The (110) surface of TaNiAl2 in P4/mmm (10.0 Å film) was studied in r2SCAN+rVV10, where its DOS near EF (about ±0.2 eV) equals 0.443 states/eV per atom.
A 2D sheet of BiPd5Se2 in I4/mmm, No. 139 (1-layer slab) was studied in HSE06+D3(BJ), where its DOS near EF (about ±0.2 eV) equals 0.391 states/eV per atom.
Within rev-vdW-DF2, the CaIn7Pd2(100) surface in I4/mmm, No. 139 (t_film = 4.6 Å) is found to have a DOS near EF (about ±0.2 eV) of 0.717 states/eV per atom.
RuSi2Sr in P21/m, No. 11 was studied in r2SCAN+rVV10, where its DOS near EF (about ±0.2 eV) equals 0.396 states/eV per atom.
Within GGA-PBEsol, the (10-10) surface of Sc6PtSe2 in P-62m (6.5 Å film) is found to have a DOS near EF (about ±0.2 eV) of 1.488 states/eV per atom.
the BaCuSn(110) surface in C2/m, No. 12 (t_film = 16.6 Å) was studied in r²SCAN, where its DOS near EF (about ±0.2 eV) equals 0.443 states/eV per atom.
Within HSE, the Mo6Ti(100) surface in Fmmm, No. 69 (t_film = 4.7 Å) is found to have a DOS near EF (about ±0.2 eV) of 0.559 states/eV per atom.
Ti2AgCu3 in P3m1 was studied in vdW-DF2, where its DOS near EF (about ±0.2 eV) equals 0.808 states/eV per atom.
Within TM, the (101) surface of Mg5Y in P4/mmm (13.3 Å film) is found to have a DOS near EF (about ±0.2 eV) of 0.760 states/eV per atom.
Within MS-PBEl, the (111) surface of UAl3 in Pm-3m (9.7 Å film) (remark: not the ground state) is found to have a DOS near EF (about ±0.2 eV) of 1.547 states/eV per atom, a spin polarization ratio near the Fermi energy of 52.45 % and a max. atomic spin moment ms of 2.192 μ_B.
Within optB88-vdW, the CaGe2PdPt(100) surface in I-4m2, No. 119 (t_film = 8.6 Å) is found to have a DOS near EF (about ±0.2 eV) of 0.520 states/eV per atom.
CuNi2Ru in P-6m2, No. 187 was studied in GGA-PBEsol, where its DOS near EF (about ±0.2 eV) equals 1.061 states/eV per atom, its avg. Fermi velocity vF equals 3.221 10⁵ m/s, its Hill shear modulus equals 92.61 GPa, its VRH Young's modulus equals 245.2 GPa, its c11 equals 375.2 GPa and its c12 equals 176.3 GPa.